Computed values

We ran transition-state theory on HSE06-D3(BJ)//r²SCAN+rVV10 on the reaction O-SiH2(NEt2)* + N2O → O-SiH(NEt2)(OH)* + N2 (oxidant's insertion; following O-H* + SiH2(NEt2)2 → O-SiH2(NEt2)* + HNEt2; the grafted Si is bonded to one O of the surface) on α-cristobalite SiO2(101) with 4.9 single silanols per nm² (1.63 nm² cell) (remark: not checked against measurements) and found that its common logarithm of the rate constant in s⁻¹ for the adsorbed reactant to cross the barrier at 300 °C is -7.0 and its common logarithm of the rate constant in s⁻¹ for the adsorbed reactant to cross the barrier at 400 °C is -4.1. When the reaction BH* → B* + H* (decomposition of an adsorbed fragment; the group's H moves to a surface Si atom that is two bonds from its site) bridging the two atoms of one dimer (Si and Si) on otherwise unpassivated Si(001)-(2×1) (periodic surface cell, 2.36 nm²) is calculated with transition-state theory on rev-vdW-DF2//r²SCAN+rVV10 (remark: r2SCAN+rVV10 missed its lab check on barriers), the log10[k(400 °C)/s⁻¹] is 1.3, the log10[k(600 °C)/s⁻¹] is 4.0, the log10[k(800 °C)/s⁻¹] is 5.7 and the log10[k(1000 °C)/s⁻¹] is 6.9. When the reaction CH3* + H* → CH4(g) (recombinative desorption) at two neighbouring atoms of a step's edge (Si-CH3 and Ge-H) on otherwise H-covered Si(001)-(2×1) with SB steps (nonrebonded) (periodic surface cell, 4.73 nm²) is calculated with transition-state theory on rev-vdW-DF2//r²SCAN+rVV10 (remark: r2SCAN+rVV10 missed its lab check on barriers; a spin crossing wasn't calculated; a state with two lone dangling bonds may have a lower, spin-polarized form), the log10[k(400 °C)/s⁻¹] is -5.1, the log10[k(600 °C)/s⁻¹] is -0.9, the log10[k(800 °C)/s⁻¹] is 1.7 and the log10[k(1000 °C)/s⁻¹] is 3.5.